DFT results

crystal, symmetry, case, method, remark, E_surf [J m⁻²]
CsSn6Te8, P-3, (02-21) surface, r²SCAN+rVV10, perhaps lowered by a distortion, 0.31